With r²SCAN, we obtain for Ni3PtO6 [R3] a density of 8.00 g/cm³, an energy above competing phases of 12 meV/atom and a cohesive energy of 4.63 eV/atom.
Calculations on TiOF2 [I4_1] with r²SCAN yield a volume of 18.6 Å³/atom.
Calculations on RbNb2O4 [Cmm2] with r²SCAN yield a volume of 15.2 Å³/atom.
Calculations on Bi2TeSe2 [P3m1] with r²SCAN+rVV10 yield an energy of formation of -0.38 eV/atom. When Bi2TeSe2 (R-3m) is measured, the formation enthalpy is -128 kJ/mol.
Calculations on HgHCl [P4/nmm] with rev-vdW-DF2 yield a volume of 23.9 Å³/atom.
With GGA-PBE, we obtain for PbSO4 [I4_1/a] a computed least direct gap of 3.87 eV.
With r²SCAN, we obtain for MgPt2Al [Fm-3m] a net moment of 0.00 μB/atom.
With r²SCAN+rVV10, we obtain for DySiS3 [R-3] an energy of formation of -1.49 eV/atom.